Simulation summary

DFT-HSE06 gives Ca₂I₃Br (space group #164) a theoretical layer band gap of 5.12 eV.